DFT results

Calculations on an N atom (in C6H18HfN3; bonded to 2 C and Hf, and to Ru of the surface) of the adsorbed product of the step Hf(NMe2)4 → Hf(NMe2)3* + NMe2* on Ru(0001)-p(2×2)-O (θ = 1/4, hcp sites) (surface coverage 0.99 nm⁻²) with r²SCAN+rVV10 (remark: the product may have lower forms) yield a smallest bonded N–C distance of 1.47 Å, a longest N–C bond length of 1.48 Å, a d_N-Hf of 2.13 Å, an interatomic distance of the N-Ru bond (adsorbate to substrate) of 2.35 Å and a z coordinate relative to the highest non-hydrogen atom of the slab without adsorbate of 1.3 Å.
With transition-state theory with Eckart tunneling on r²SCAN-D4//ωB97X-D3(BJ), we obtain for the reaction of SiHCl$_3$ with CH$_3$CH(CH$_3$)OH to form SiCl$_3$OCH(CH$_3$)$_2$ and H$_2$ in the gas phase (remark: the same calculation in ωB97M-V missed its lab check on rates) a log₁₀[k$_∞$(100 °C)/(cm³ molec⁻¹ s⁻¹)] of -28.3, a log₁₀[k$_∞$(200 °C)/(cm³ molec⁻¹ s⁻¹)] of -25.7, a log₁₀[k$_∞$(300 °C)/(cm³ molec⁻¹ s⁻¹)] of -24.0 and a log₁₀[k$_∞$(400 °C)/(cm³ molec⁻¹ s⁻¹)] of -22.7.
Calculations on the reaction HfCl4 → HfCl3* + Cl* at a full inhibitor layer of 3-hexyne (bound by hexyne + H* → C6H11*; 2.8 per nm²), less one molecule per cell, on native copper oxide modeled as Cu$_2$O(100) with 5.6 bridging OH nm⁻² (supercell area 1.43 nm², p$_{gas}$ = 10 Pa) with transition-state theory on optB88-vdW//r²SCAN+rVV10 (remark: not checked against measurements; from a constrained structure, not a true saddle; with estimated vibrations) yield a log10 of the surface reaction rate constant relative to the adsorbed state, k in s⁻¹, T = 250 °C of 11.1.
Calculations on the gas-phase reaction [ZnH(OMe)]2 → 2 ZnH(OMe) with a collision-limit estimate on r²SCAN-D4//PBE0-D3(BJ) (remark: not checked against measurements) yield an upper-bound log10 k(p→∞) at 200 °C, with k in s⁻¹ of -1.0, an upper-bound log10 k(p→∞) at 300 °C, with k in s⁻¹ of 2.2 and an upper-bound log10 k(p→∞) at 400 °C, with k in s⁻¹ of 4.4.
With PBEsol on r²SCAN+rVV10 geometries, we obtain for a shorted capacitor of polar (Pca21) Hf0.5Zr0.5O2 (001) between Ta-ended TaC(111) electrodes (8 cation planes thick, ordered alloy, rock-salt TaC strained to fit the film, abrupt single-domain model, polarization counted from cubic fluorite) (remark: the same calculation in r2SCAN+rVV10 missed its lab check; includes any change in the interface's bonding) a Φ$_n$(P away from electrode) − Φ$_n$(P toward electrode) of -0.53 eV.
With HSE06-D3(BJ)//r²SCAN+rVV10, we obtain for the reaction O-SiMe2(NMe2)* + H2 → O-SiHMe2* + HNMe2 (co-reactant's ligand exchange; following O-H* + SiMe2(NMe2)2 → O-SiMe2(NMe2)* + HNMe2; the grafted Si is bonded to one O of the surface) on α-cristobalite SiO2(101) with 4.9 single silanols per nm² (1.63 nm² cell) (remark: not checked against measurements) an E$_{ads}$ of the unreacted molecule (negative = bound) of -0.09 eV, an energy of reaction between isolated reactants and isolated products of 0.87 eV, an E$_{rxn}$ with the gaseous product still adsorbed, relative to the separated reactants of 0.61 eV and a desorption energy of the gas-phase product of 0.26 eV.
Calculations on antisite disorder in Ni$_2$Si (nickel silicide) in Pnma, no. 62 (long-range order parameter S = 0.91, with 1 fully ordered and 0 fully disordered, static lattice, directionally averaged) with LDA + Kubo-Greenwood on PBEsol geometries (remark: not checked against measurements) yield a residual (zero-temperature) resistivity of 60.9 μΩ-cm.
Calculations on sphalerite-structure Al$_{0.75}$Sc$_{0.25}$N:(Zn,Si) with 2.08 at.% Zn and 2.08 at.% Si relative to all cations (zero external stress, random alloy modelled by one Al$_{34}$Sc$_{12}$SiZnN$_{48}$ SQS) with HSE06 on r²SCAN+rVV10 geometries (remark: not checked against measurements) yield a highest occupied level relative to that of the wurtzite phase, aligned at the anions of 0.12 eV and a conduction band minimum relative to that of the wurtzite phase, anion-aligned of -0.88 eV.
Calculations on splitting of chemisorbed MoO$_2$I into adsorbed MoOI and an oxygen adatom on Si-terminated Mo$_3$Si(110) with RPBE//rev-vdW-DF2 (remark: this method puts whole depositions too far uphill) yield a reaction energy for separately adsorbed reactants and products of 0.30 eV.
Calculations on a cell of 16 MgO formula units in the NaCl structure with 2 Be substituting for Mg (one quasi-random cell, stress-free, space group Cm, pseudocubic axes a ≤ b ≤ c, single domain at 0 K and fixed strain) with PBEsol (remark: not checked against measurements; r2SCAN+rVV10 misses the rise in permittivity seen in real (Be,Mg)O films) yield a large-signal ε$_r$ (E ∥ c, ±1 MV/cm) of 10.9, an electric polarisation induced by a 1 MV/cm field in the less polarisable sense of the c axis of 0.87 μC/cm², a stored energy density at 1 MV/cm along c (stiffer field polarity) of 0.44 J/cm³, a P(1 MV/cm) − P(0) along c in the softer sense of 0.88 μC/cm² and a c-axis energy storage density (ESD) at 1 MV/cm for the softer polarity of 0.44 J/cm³.
Calculations on the complex formed by interstitial H and interstitial N (H$_{\mathrm{i}}$–N$_{\mathrm{i}}$) in wurtzite GaN (charge +1, spin 1/2, about C1 symmetry, nucleus: Ga with 4 N at 1.91 to 1.92 Å, 1.91 Å from the atom with the most spin) with r²SCAN on HSE06 geometries yield a nuclear quadrupole coupling constant (NQCC) of gallium-69 of 20.7 MHz and a Voronoi spin population of the atom of -0.005 electrons.
With r2SCAN, we obtain for fluorine incorporated in place of oxygen in an amorphous Ga-Zn-O network (Ga-to-Zn ratio of 2 to 1) (on a threefold O site with Ga (1.81, 1.88 Å) and Zn (1.99 Å) neighbors in the defect-free host, Fermi energy at the conduction band edge, with respect to ½F$_2$ and ½O$_2$) (remark: a learned potential made the glass; not checked against measurements; one site in one model) a defect formation energy, q = +1 of -0.09 eV and a defect formation energy, q = -1 of 0.45 eV.
With ωB97X-D3(BJ), we obtain for the transition state of the gas-phase ligand exchange MoF6 + Al(CH3)3 → Mo(CH3)F5 + Al(CH3)2F (singlet path) an unsigned imaginary frequency ν$_i$ of 111 cm^-1 and a q$_{Hirshfeld}$ (first reactant fragment) of 0.20 e.
With r2SCAN, we obtain for a Ga atom (bonded to 5 O; 3.49 Å from the defect) at an O vacancy (charge 0; the missing O was bonded to 1 In and 2 Ga; nearest metals In at 1.4 Å, Ga at 2.0 Å, Ga at 2.5 Å, Zn at 3.5 Å and Ga at 3.5 Å) in amorphous InGaZnO_x (In/Ga/Zn molar ratio 2/3/1) (remark: not checked against measurements; a learned potential made the glass; with the core hole its sign may differ) an initial-state contribution to the Ga 1s binding energy shift from the average over Ga atoms in the defect-free film of -0.19 eV and an initial-state ΔBE(Ga 1s) vs. the same atom without the defect of 0.15 eV.
Calculations on the reaction RuCp2 → Ru(C5H5)* + C5H5* (RuCp2 = bis(cyclopentadienyl)ruthenium) on amorphous TiO$_2$ with 4.1×10¹⁴ OH/cm² (lateral cell area: 1.46 nm²) with rev-vdW-DF2//r²SCAN+rVV10 (remark: not checked against measurements; one patch of a glass that a learned potential made; the product is barely a minimum) yield an energy change of reaction from isolated reactants to adsorbed products of 1.45 eV.
With r²SCAN ΔSCF on r²SCAN+rVV10 geometries, we obtain for a surface O atom (bonded to 2 Hf, and to Hf of the adsorbate; 0.1 Å above the adsorbate-free surface's top heavy atom) beside intact adsorbed Hf(NMe2)4 on bare monoclinic HfO2(-111) (coverage 0.76 per nm²) (remark: its lab check passed, but had no case like this) an O 1s binding energy (referenced to the vacuum level of the adsorbate-free surface, calibrated to one measured line) of 534.81 eV, an O 1s relative binding energy (substrate line set to zero) of -0.67 eV, an initial-state contribution to the O 1s core-level shift relative to the substrate peak of -0.70 eV and an O 1s core-level shift from the substrate line (final-state part only) of 0.03 eV.